Formula & Space group & Functional & Result \\
\hline
Pt-Au compound PtAu5 & Cmmm, #65 & r²SCAN & ⟨q_Bader⟩(Pt) -0.10 e; ⟨q_Bader⟩(Au) 0.02 e \\
calcium rhodium nitride Ca2RhN2 & I4/mmm, #139 & r²SCAN & ⟨q_Bader⟩(Ca) 1.46 e; ⟨q_Bader⟩(Rh) 0.04 e; ⟨q_Bader⟩(N) -1.48 e \\
KCa2Fe4As4F2 & I4/mmm & r²SCAN & ⟨q_Bader⟩(K) 0.80 e; ⟨q_Bader⟩(Ca) 1.59 e; ⟨q_Bader⟩(Fe) 0.53 e; ⟨q_Bader⟩(As) -1.09 e; ⟨q_Bader⟩(F) -0.86 e \\
Ti-V-Pd compound Ti3VPd12 & P4/mmm, #123 & r²SCAN & ⟨q_Bader⟩(Ti) 1.59 e; ⟨q_Bader⟩(V) 1.25 e; ⟨q_Bader⟩(Pd) -0.50 e \\
CrCs2Br2Cl4 & Fmmm, #69 & r2SCAN+U+rVV10 & ⟨q_Bader⟩(Cs) 0.86 e; ⟨q_Bader⟩(Cr) 1.63 e; ⟨q_Bader⟩(Br) -0.41 e; ⟨q_Bader⟩(Cl) -0.63 e \\
C13H12N4O & P-1, #2 & r2SCAN+rVV10 & ⟨q_Bader⟩(C) 0.35 e; ⟨q_Bader⟩(H) 0.07 e; ⟨q_Bader⟩(O) -1.20 e; ⟨q_Bader⟩(N) -1.05 e \\
CsNb4Cl11 & Pmma & r²SCAN & ⟨q_Bader⟩(Cs) 0.90 e; ⟨q_Bader⟩(Nb) 1.54 e; ⟨q_Bader⟩(Cl) -0.64 e \\
yttrium nickel zinc phosphide Y2Ni4ZnP3 & P-4m2, #115 & r²SCAN & ⟨q_Bader⟩(Y) 1.75 e; ⟨q_Bader⟩(Ni) -0.23 e; ⟨q_Bader⟩(Zn) 0.11 e; ⟨q_Bader⟩(P) -0.90 e \\
Nb2CrIr9 & P4/mmm & r²SCAN & ⟨q_Bader⟩(Nb) 1.67 e; ⟨q_Bader⟩(Cr) 1.16 e; ⟨q_Bader⟩(Ir) -0.50 e \\
KFePdF6 & P312 & r2SCAN+U & ⟨q_Bader⟩(K) 0.92 e; ⟨q_Bader⟩(Fe) 2.13 e; ⟨q_Bader⟩(Pd) 1.32 e; ⟨q_Bader⟩(F) -0.73 e \\
cesium thorium plutonium selenide Cs3ThPu2Se6 & C2/m, #12 & r2SCAN+rVV10 & ⟨q_Bader⟩(Cs) 0.77 e; ⟨q_Bader⟩(Th) 2.22 e; ⟨q_Bader⟩(Pu) 1.62 e; ⟨q_Bader⟩(Se) -1.29 e \\
PbNa4Si2Te6 & C2, #5 & r2SCAN+rVV10 & ⟨q_Bader⟩(Na) 0.85 e; ⟨q_Bader⟩(Pb) 0.80 e; ⟨q_Bader⟩(Si) 0.79 e; ⟨q_Bader⟩(Te) -0.96 e \\
Sc6IrPt5 & Cmmm & r²SCAN & ⟨q_Bader⟩(Sc) 1.68 e; ⟨q_Bader⟩(Ir) -1.75 e; ⟨q_Bader⟩(Pt) -1.66 e \\
V-Mn-Ru compound V4Mn5Ru & P4/mmm, #123 & r²SCAN & ⟨q_Bader⟩(V) 0.59 e; ⟨q_Bader⟩(Mn) -0.31 e; ⟨q_Bader⟩(Ru) -0.82 e \\
barium silver germanide Ba3Ag2Ge4 & C2/m, #12 & r²SCAN & ⟨q_Bader⟩(Ba) 1.28 e; ⟨q_Bader⟩(Ag) -0.50 e; ⟨q_Bader⟩(Ge) -0.71 e \\
MgO2F2 & C2/m, #12 & r2SCAN+rVV10 & ⟨q_Bader⟩(Mg) 1.79 e; ⟨q_Bader⟩(O) 0.00 e; ⟨q_Bader⟩(F) -0.89 e \\
scandium copper gold carbide Sc4CuAuC2 & P-6m2, #187 & r²SCAN & ⟨q_Bader⟩(Sc) 1.66 e; ⟨q_Bader⟩(Cu) -1.12 e; ⟨q_Bader⟩(Au) -1.09 e; ⟨q_Bader⟩(C) -2.21 e \\
La3GaI3 & I4132 & r2SCAN+rVV10 & ⟨q_Bader⟩(La) 1.45 e; ⟨q_Bader⟩(Ga) -2.02 e; ⟨q_Bader⟩(I) -0.77 e \\
tetrafluoromethane & C2/c, #15 & r2SCAN+rVV10 & ⟨q_Bader⟩(C) 2.66 e; ⟨q_Bader⟩(F) -0.67 e \\
RbSrCdCl5 & C2/c & r2SCAN+rVV10 & ⟨q_Bader⟩(Rb) 0.88 e; ⟨q_Bader⟩(Sr) 1.63 e; ⟨q_Bader⟩(Cd) 1.18 e; ⟨q_Bader⟩(Cl) -0.74 e \\
SrNaB5O9 & P2_1/c, #14 & r²SCAN & ⟨q_Bader⟩(Na) 0.90 e; ⟨q_Bader⟩(Sr) 1.69 e; ⟨q_Bader⟩(B) 2.43 e; ⟨q_Bader⟩(O) -1.64 e \\
La8Bi5As & I-4 & r2SCAN+rVV10 & ⟨q_Bader⟩(La) 1.28 e; ⟨q_Bader⟩(Bi) -1.68 e; ⟨q_Bader⟩(As) -1.86 e \\
Ba-La-Au-Ga compound Ba3LaAu2Ga6 & P6/mmm, #191 & r²SCAN & ⟨q_Bader⟩(Ba) 1.28 e; ⟨q_Bader⟩(La) 1.47 e; ⟨q_Bader⟩(Au) -1.07 e; ⟨q_Bader⟩(Ga) -0.53 e \\
Ti-Pd-In-Al compound Ti2Pd2InAl & P-6m2, #187 & r²SCAN & ⟨q_Bader⟩(Ti) 1.18 e; ⟨q_Bader⟩(Pd) -1.69 e; ⟨q_Bader⟩(In) 0.03 e; ⟨q_Bader⟩(Al) 0.99 e \\